Simulation summary

1. OH/H2O-terminated AlN(0001) (3:1, one adsorbate on each top Al atom), F atom (no bond to the surface; accepting 3 H bonds from O) of reacted HF (split into F (with no bond to the surface) and H (on O)), at a coverage of 1.00/nm²: PBEsol ΔSCF on r²SCAN+rVV10 geometries (remark: its lab check passed, but had no case like this; the slab has an unscreened polarization field; the surface is metastable, as it has a lower form; the slab's own field lowers the top's lines by roughly 0.55 eV against the substrate's; other products may be lower) F 1s core ionization energy (relative to the vacuum level of the surface with no adsorbate, calibrated using one experimental peak) 689.30 eV